Ag2 Cd1 S2 Se2 Si1 (space group Fmm2) by PBEsol (remark: without LO-TO splitting) => highest zone-center phonon 459 cm-1
Pb4 Se3 Sn4 Te5 (space group Cm), neutral lead vacancy (V(Pb)) (site 1 of 3), 32-atom supercell, elemental reference states by GAM (remark: doubtful: it includes the strain energy of another functional's geometry) => formation energy 0.86 eV